crystal	symmetry	system	theory	remark	result
(11-20) delafossite ScAgO<sub>2</sub> surface	#166	d<sub>slab</sub> = 6.4 Å	r²SCAN+D3(BJ)	-	γ<sub>surf</sub> 1.34 J m⁻²
tetragonal La<sub>2</sub>Rh<sub>4</sub>CuSn<sub>3</sub>	#115	neutral lanthanum vacancy defect, supercell size: 30 atoms	HSEsol	-	mean density of states in a window of roughly ±0.4 eV centred on E<sub>F</sub> 0.425 states/eV per atom
Li2BaNb2O7	I4/mmm	neutral Nb interstitial, 24-atom cell	DD-RSH-CAM	-	theoretical E<sub>LUMO</sub> − E<sub>HOMO</sub> 0.000 eV
(10-10) trigonal PdFeTe<sub>2</sub> surface	#164	d<sub>slab</sub> = 10.3 Å	PBEsol	-	γ<sub>surf</sub> 0.64 J m⁻²
trigonal ordered Hf<sub>0.25</sub>Zr<sub>0.75</sub>S<sub>1.75</sub>Se<sub>0.25</sub>	#156	substitutional lanthanum on the zirconium site (site 1 of 3), 1 of 9 replaced	HSE06+D3(BJ)	doubtful: it includes the strain energy of another functional's geometry	substitution energy 1.06 eV
LaY2In3Te6	C2/m	Bi substituting for Te (site 2 of 2), 1 in 18	r2SCAN	-	lattice constant a 7.779 Å; length of lattice vector b 13.46 Å; lattice constant c 8.405 Å; average of the 6 shortest interatomic distances from the doping site 3.198 Å; volume change per atom -0.972 %
monoclinic Ag<sub>8</sub>Al<sub>3</sub>	#12	-	r²SCAN+D3(BJ)-ATM+SOC	-	mean density of states in a window of roughly ±0.4 eV centred on E<sub>F</sub> 0.257 states/eV per atom
SrNiGe3	I4mm	(100) surface, 4.3 Å film	r2SCAN	-	γ<sub>surf</sub> 0.83 J m⁻²
(101) tetragonal La<sub>5</sub>Ag<sub>4</sub>Cu surface	#123	d<sub>slab</sub> = 10.8 Å	r2SCAN	-	WF 3.15 eV
(100) tetragonal SrRuIrGa<sub>2</sub> surface	#119	d<sub>slab</sub> = 6.4 Å	HSE06	-	WF 3.93 eV
orthorhombic HfW<sub>2</sub>RuO<sub>8</sub>	#35	-	HSE06	-	mean density of states in a window of roughly ±0.4 eV centred on E<sub>F</sub> 0.174 states/eV per atom
Ta2NbIn2Se6	R32	-	PBEsol	-	bulk elastic modulus 55 GPa
monoclinic InAl<sub>5</sub>As<sub>5</sub>Sb	#8	neutral indium self-interstitial, supercell size: 36 atoms	HSE06	-	theoretical width of the largest electronic gap close to E<sub>F</sub> 1.202 eV; theoretical E<sub>LUMO</sub> − E<sub>HOMO</sub> 0.000 eV
trigonal ordered W<sub>0.5</sub>Mo<sub>0.5</sub>S<sub>0.25</sub>Te<sub>1.75</sub>	#156	neutral tellurium vacancy defect (site 6 of 7), supercell size: 36 atoms	r²SCAN+rVV10	-	cell spin magnetic moment 2.004 μ_B; maximum atom-resolved spin moment 0.643 μ_B
monoclinic Sr<sub>8</sub>TeSe<sub>3</sub>H<sub>8</sub>	#12	-	HSE06	-	formation enthalpy -1.19 eV atom⁻¹
antiperovskite Co<sub>4</sub>N	-	substitutional chlorine on the nitrogen site, 1 of 8 replaced	PBEsol	doubtful	cell spin magnetic moment 49.44 μ_B
monoclinic TiPt<sub>4</sub>Au<sub>4</sub>	#8	-	EAM (force field)	-	bulk elastic modulus 189 GPa
hexagonal Fe<sub>3</sub>Al<sub>2</sub>Si	#194	-	HSE06	-	mean density of states in a window of roughly ±0.4 eV centred on E<sub>F</sub> 0.273 states/eV per atom; electron spin polarization in an energy window around E<sub>F</sub> -9.58 %; maximum atom-resolved spin moment 2.352 μ_B
orthorhombic CaZnPH	#36	-	HSE06	-	theoretical VBM–CBM gap 1.65 eV
(10-10) hexagonal Ti<sub>6</sub>CuGa<sub>2</sub> surface	#189	d<sub>slab</sub> = 12.6 Å	r2SCAN	-	mean density of states in a window of roughly ±0.2 eV centred on E<sub>F</sub> 1.206 states/eV per atom
rhombohedral Sc<sub>2</sub>AsTe	#166	-	MS-B86bl	doubtful: it includes the strain energy of another functional's geometry	formation enthalpy -1.35 eV atom⁻¹
monoclinic Cs<sub>4</sub>Re<sub>6</sub>Se<sub>13</sub>	#15	substitutional osmium on the rhenium site (site 2 of 3), 1 of 12 replaced	r2SCAN	-	lattice constant a 10.41 Å; length of lattice vector b 18.29 Å; lattice constant c 14.28 Å; average of the 9 shortest interatomic distances from the doping site 2.575 Å; volume change per atom 0.465 %
cubic CdPb<sub>3</sub>S<sub>4</sub>	#221	-	r2SCAN	doubtful: it includes the strain energy of another functional's geometry	formation enthalpy -0.65 eV atom⁻¹
monoclinic CsBiN	#12	-	vdW-DF3-opt2	doubtful: it includes the strain energy of another functional's geometry	formation enthalpy -0.31 eV atom⁻¹